First-principles data

When kesterite ZnAg2GeS4 (I-4, no. 82) (pair: Ag Zn) is calculated with PET-MAD scaled to r²SCAN, in a cluster expansion on structures that the potential relaxed and DFT didn't, the order–disorder temperature T_OD from a cluster expansion fitted to ML-potential energies and scaled to DFT is 1330 K, the antisite defect fraction x_AS(1000 K) from a DFT-scaled MLFF cluster expansion is 6.1 % and the ordering energy from an MLIP-based cluster expansion, scaled to DFT is 36 meV per atom.